Computed values

| Formula | Space group | experiment | Theory | Calculated band-gap energy [eV] |
|---|---|---|---|---|
| CsNaHfS3 | Cmcm | - | HSE06 | 2.9 |
| Sr₂InIrO₆ | P2₁/c, no. 14 | - | HSE06 | 1.5 |
| La₂CoF₈ | C2/m, no. 12 | - | r²SCAN+U | 3.9 |
| SrPdRhO6 | P312 | - | HSE06 | 1.1 |
| Y₆CoZn | I4/mmm, no. 139 | - | r2SCAN | 0.0 |
| Sr₆AuZn | I4/mmm, no. 139 | - | r2SCAN | 0.0 |
| Ba₃SrBi₂O₉ | P3̄m1, no. 164 | - | HSE06 | 1.5 |
| CaWON2 | P1 | - | HSE06 | 3.5 |
| KIn₂AlCl₆ | P3̄m1, no. 164 | - | HSE06 | 4.5 |
| Cd₂SnCl₈ | I4̄2m, no. 121 | - | HSE06 | 4.4 |
| Ba₂TiSe₃S | Immm, no. 71 | - | HSE06 | 0.4 |
| La₂Ir₂Si₂C | C2/m, no. 12 | - | r2SCAN | 0.0 |
| TeAt₂ | P1, no. 1 | - | r²SCAN+rVV10 | 1.3 |
| RbAg2PSe3S | Cm | - | HSE06 | 1.6 |
| C₁₄H₁₂N₂NiO₄ | P2₁/c, no. 14 | - | HSE06 | 3.2 |
| FeSeBr₇ | Pc, no. 7 | - | HSE06 | 2.8 |
| RbAgNpSe₃ | Cmcm, no. 63 | - | HSE06 | 1.6 |
| BaCeCrN₄ | P2₁/m, no. 11 | - | HSE06 | 2.3 |
| Ca2NpMoO6 | P21/c | - | r²SCAN+U | 1.0 |
| Y4TeS3 | P63/mmc | - | HSE06 | 0.0 |
| La5Cu19P12 | P-62m | - | r2SCAN | 0.0 |
| TlZrPS₅ | P1̄, no. 2 | - | r²SCAN+rVV10 | 1.9 |
| Ca4Bi2O9 | P-3c1 | - | HSE06 | 3.1 |
| RbV₂WO₈ | C2/m, no. 12 | - | HSE06 | 0.0 |
| BaHCl3 | P21/c | - | HSE06 | 6.8 |
| BaGdAgSe₂S | Cmcm, no. 63 | - | HSE06 | 2.1 |
| Rb3Bi3ZrS8 | R-3m | - | HSE06 | 2.5 |
| BaPd₂SbAs | I4/mmm, no. 139 | - | r2SCAN | 0.0 |
| YPd₄Sn₁₂ | Im3̄, no. 204 | - | r2SCAN | 0.0 |
| orthorhombic Ga₂Se₃ | Imm2, no. 44 | Ga2Se3 (phase not stated): band gap = 1.9 eV | GW (G0W0@r²SCAN) | 1.9 |
| Sc₂Rh₅CuSi₂ | P4/mbm, no. 127 | - | r2SCAN | 0.0 |
| Cu₆WSiS₈ | P6₃mc, no. 186 | - | HSE06 | 2.2 |